First-principles data

Within HSE06 on r2SCAN geometries, a Ga atom (bonded to 5 O; 3.24 Å from the defect) at interstitial H (charge -1; as a hydroxyl; nearest metals In at 2.5 Å, In at 2.7 Å, Ga at 2.9 Å, In at 3.0 Å and Ga at 3.0 Å) in underdense amorphous InGaZnO₄ of density 5.53 g/cm³ (remark: such values missed their lab check; a learned potential made the glass; it may ionize in a larger cell; metals trap two of the electrons, and in HSE06 such forms are almost never as stable as charge +1; the sign means little, as η is near 1) is found to have a quadrupole coupling C_Q of ⁷¹Ga of 6.2 MHz. Within harmonic transition-state theory on r2SCAN+rVV10//rev-vdW-DF2, the reaction Mo(CH2CHCH2)Cp(CO)2* → MoCp(CO)2* + CH2CHCH2* on Mo(321) (remark: the same calculation in rev-vdW-DF2 missed its lab check on barriers; the barrier may be far too high, as the path may not begin at the reactant's lowest pose; no saddle was found on the path) is found to have a log10 of the forward rate constant in s⁻¹ (200 °C) of 1.9, a log10 of the forward rate constant in s⁻¹ (300 °C) of 4.0, a log10 of the forward rate constant in s⁻¹ (400 °C) of 5.5, a log10 of the backward rate constant in s⁻¹ (300 °C, per site at unit coverages) of -7.2 and a log10 of the reaction probability per collision from the gas (300 °C) of 0.0.